Computed values

HSE06 run on Cu₃Sn(10-10) surface (P6₃/mmc), t_film = 4.8 Å (remark: doubtful: it includes the strain energy of another functional's geometry) finished: surface energy = 0.83 J/m²
r²SCAN run on RhAu₃Cu₄(100) surface (C2/m), t_film = 4.0 Å finished: surface energy = 1.53 J/m²